Simulation summary

formula	space group	system	theory	root-mean-square displacement of Cu along one axis at 298 K by r2SCAN with dispersion forces [Å]
LiCuIn<sub>2</sub>Te<sub>4</sub>	I-42m	element: Cu	r2SCAN+rVV10, harmonic	0.147